Calculated properties

r²SCAN+rVV10 run on tetragonal Ba2SnO4(001) covered by orthorhombic CaTi2O4(021), coincidence cell 2 finished: minimum interfacial distance = 1.77 Å, interface dipole Δ = 2.51 eV
r²SCAN+rVV10 run on P-3m1 PtTe2(0001) on P63/mmc MoTe2(0001) finished: minimum interfacial distance = 3.77 Å, interface dipole Δ = 0.125 eV